PBE0 predicts that trigonal hafnium molybdate [P-3m1] has a calculated VBM–CBM gap of 5.7 eV.
vdW-DF-cx predicts that Nb3Te2 [I4/mmm] has a calculated VBM–CBM gap of 0.0 eV.